Simulation summary

An O atom (bonded to C, and to Al of the surface) of intact adsorbed HCHO on a-Al₂O₃ (7.2 OH/nm²) (θ = 0.90 nm⁻²) was studied in r²SCAN on r²SCAN+rVV10 geometries (remark: one small patch, and a learned potential made the glass; the surface is metastable, as it has a lower form; at best metastable, as a reacted form is lower), where its Q_Bader of O (ground state) equals -1.21 e. Within r²SCAN on r²SCAN+rVV10 geometries, an O atom (bonded to H and S; donating an H bond to O) of intact adsorbed MeSO3H on surface-hydroxylated m-HfO₂(-111) (2.3 OH_t and 2.3 OH_br per nm²) (θ = 0.76 nm⁻²) (remark: at best metastable, as a reacted form is lower) is found to have a Q_Bader of O (ground state) of -1.30 e, a net Bader charge of the core-ionized oxygen atom, core-hole charge included of -0.80 e and an adsorbate's uptake of Bader electrons in response to core ionisation (overstates the charge transfer) of 0.17. Within r²SCAN on r²SCAN+rVV10 geometries, an O atom (in C2H4O2; bonded to C, and to Si of the surface; accepting an H bond from O) of reacted acetic acid (turned into C3H7O2 (with CH3 from the slab, on Si)) on α-cristobalite SiO2(101) with 2.4 OSiMe3 and 2.4 OH per nm² (coverage 0.61 per nm²) (remark: one of several forms of this termination; other products may be lower) is found to have a Q_Bader of O (ground state) of -1.39 e, a net Bader charge of the core-ionized oxygen atom, core-hole charge included of -0.80 e and an adsorbate's uptake of Bader electrons in response to core ionisation (overstates the charge transfer) of 0.38. Within r²SCAN on r²SCAN+rVV10 geometries, a surface O atom (bonded to 3 Zr, and to Hf of the adsorbate; 0.2 Å below the adsorbate-free surface's top heavy atom) beside the adsorbed product of the step HfCl4 → HfCl3* + Cl* on clean monoclinic ZrO₂(-111) slab (θ = 0.75 nm⁻²) (remark: the product may have lower forms) is found to have a Q_Bader of O (ground state) of -1.33 e and a net Bader charge of the core-ionized oxygen atom, core-hole charge included of -0.82 e.